{"formula": "CdS3SeZn3", "sg": "Cm", "case": "same cell size and shape as MgZn3S3Se", "xc": "GW (G0W0 from HSE06)", "calculated E_g^dir [eV]": 3.224}
{"formula": "MnFe2In3 intermetallic", "sg": "P4/mmm", "xc": "DFT-PBEsol", "remark": "not the ground state", "enthalpy of formation [eV/atom]": 0.28}
{"formula": "Sr4Al2Ge2BiAs", "sg": "Pm", "xc": "WC", "DOS near E_F (about ±0.2 eV) [states/eV per atom]": 0.248}
{"formula": "O12Ru7Si2", "sg": "C2/c", "case": "same cell size and shape as Fe7Si2O12", "xc": "HISS", "largest single-site spin moment (m_max) [μ_B]": 1.871}
{"formula": "BiTiO3 (bismuth titanium oxide)", "sg": "P6_3/mmc", "xc": "DFT-PBEsol", "crystal density [g/cc]": 7.453, "average nearest-neighbor distance [Å]": 2.055, "cell parameter a [Å]": 3.519, "unit cell dimension c [Å]": 12.66, "mean bond length between the Bi site and its 6 nearest neighbours [Å]": 2.363}
{"formula": "C3Ge2Pb5", "sg": "P3m1", "xc": "DFT-r2SCAN", "remark": "doubtful: a label or description may not fit the structure that was computed", "Pb-site bond distance averaged over the first neighbor shell [Å]": 2.384}
{"formula": "B2Cu2SSe3", "sg": "Pc", "xc": "DFT-PBEsol", "remark": "doubtful: it relaxed to a cell whose proportions differ from the given one's by over 8%", "E_rel (reference: C2 ordering, 50% unlike pairs) [meV atom⁻¹]": 3.686, "hole effective mass (harmonic mean over directions) [m_e]": 0.371}
{"formula": "ZrPt2Sn intermetallic", "sg": "P4_2/mmc", "xc": "DFT-PBEsol", "lowest optical phonon frequency at Γ (imaginary shown as negative) [cm-1]": -66.09}
{"formula": "AlBNSb", "sg": "P3m1", "xc": "DFT (LDA)", "DOS near E_F (about ±0.4 eV) [states/eV per atom]": 0.157}
{"formula": "Ni3Ag", "sg": "Pm-3m", "xc": "EAM (force field)", "V/N [Å3/atom]": 12.8}
{"formula": "Lu6Se5 (lutetium selenide)", "sg": "C2/m", "case": "-1.6% (001) biaxial strain", "xc": "DFT-r2SCAN", "DOS near E_F (about ±0.4 eV) [states/eV per atom]": 0.514, "strain energy E_s [meV atom⁻¹]": 4.511, "mean biaxial stress (tension positive) [GPa]": -1.831}
{"formula": "MgSe5Te2Zn6", "sg": "R3m", "case": "+0.8% (0001) biaxial strain", "xc": "DFT-PBEsol", "remark": "doubtful: the gap is so narrow that the bands may be inverted", "hole effective mass (harmonic mean over directions) [m_e]": 0.285}